| Formula | System | Theory | Remark | Result |
|---|---|---|---|---|
| (0001) surface of β-Si₃N₄ covered with NH₂ (6.0 nm⁻²) and NH (6.0 nm⁻²) | reaction N-H* + N-AlMe(OiPr)* → (N)2Al(OiPr)* + CH4 (later ligand exchange; following N-H* + AlMe2(OiPr) → N-AlMe(OiPr)* + CH4; the grafted Al is bonded to one N and two NH2 of the surface), 1.50 nm² cell | r2SCAN+rVV10 | other bonds change too | calculated transition-state bandgap of the thin slab with surface states included 3.78 eV; calculated post-reaction bandgap of the thin slab with surface states included and any volatile product desorbed 3.70 eV |
| bare wurtzite ZnO(10-10) | reaction NH3 → NH2* + H* (dissociative adsorption), 1.34 nm² cell | HSE06-D3(BJ)//r2SCAN+rVV10 | - | calculated band gap of the thin slab before the reaction step (surface states included) 2.51 eV; highest occupied level of the slab relative to the vacuum level before the reaction -6.72 eV; E_LUMO of the slab vs. vacuum (before the step) -4.21 eV; calculated transition-state bandgap of the thin slab with surface states included 2.54 eV; calculated thin-slab band gap including surface states with the products adsorbed 2.34 eV |
| bare ZrO₂(1̄11) in the monoclinic phase | reaction AlMe2(OiPr) → AlMe(OiPr)* + Me* (dissociative adsorption), 1.33 nm² cell | HSE06-D3(BJ)//r2SCAN+rVV10 | - | calculated band gap of the thin slab before the reaction step (surface states included) 5.25 eV; highest occupied level of the slab relative to the vacuum level before the reaction -7.57 eV; E_LUMO of the slab vs. vacuum (before the step) -2.32 eV; calculated transition-state bandgap of the thin slab with surface states included 4.48 eV; calculated thin-slab band gap including surface states with the products adsorbed 3.86 eV |
| bare α-Al2O3(1-102) | etch step *Al + *OH + HF(g) → *Al-F + H2O(g) (HF turning OH into H2O; once the site has reacted with 1 HF), 1.22 nm² cell | HSE06-D3(BJ)//r2SCAN+rVV10 | - | calculated initial thin-slab band gap including surface states 5.72 eV; highest occupied level of the slab relative to the vacuum level before reaction -7.60 eV; energy of the lowest unoccupied state of the initial slab, referenced to vacuum -1.88 eV; calculated transition-state bandgap of the thin slab with surface states 5.69 eV; calculated Eg (thin slab with surface states, after the step, any gaseous product desorbed) 5.13 eV; vacuum-referenced energy of the slab's highest occupied state after reaction and desorption of any volatile product -8.30 eV |
| α-cristobalite SiO2(101) with 4.9 single silanols per nm² | reaction O-AlMe(OiPr)* + N2O → O-Al(OMe)(OiPr)* + N2 (oxidant's insertion; following O-H* + AlMe2(OiPr) → O-AlMe(OiPr)* + CH4; the grafted Al is bonded to one O and one OH of the surface), 1.63 nm² cell | r2SCAN+rVV10 | - | calculated post-reaction bandgap of the thin slab with surface states included and any volatile product desorbed 4.94 eV |
| (2×1)-reconstructed Si(100) surface with each dimer atom capped by a single H | etch step F2(g) → F (on the site's neighbour Si) + F (on the site's own Si), with the surface's Si-Si parted (the first reaction of F2 near the Si-Si dimer bond of (*Si)2(*SiH)SiH; doped with As; As in place of a subsurface Si, two bonds from the site), 1.18 nm² cell | HSE06-D3(BJ)//r2SCAN+rVV10 | a state is metallic, and so sensitive to the k-mesh; for very heavy doping, and the dopant's effect is uncertain by about 0.1 eV; its electronic state is in doubt; its k-points omit Γ, so the gap may be too wide | calculated band gap of the thin slab with adsorbed products, including surface states 0.12 eV |